DFT results

O vacancy near the interface of SiO2 on strain-relaxed Si0.25Ge0.75(001), 5.4 Å into the amorphous SiO2 from interface 1, total charge 0, reaction: Si-Si + H2 → Si-H + H-Si
functional: RPBE + transition-state theory with a kT/h prefactor
remark: one path at one site in one model; may include a change elsewhere in the stack; not checked against measurements
log10 of the forward rate constant (s⁻¹) from the ZPE-corrected barrier at 125 °C: -14.0
log10 of the forward rate constant (s⁻¹) from the ZPE-corrected barrier at 400 °C: -2.8
log10 of the reverse-reaction rate per second with zero-point vibrational energy correction, 125 °C: -23.6
log10 of the reverse-reaction rate per second with zero-point vibrational energy correction, 400 °C: -8.5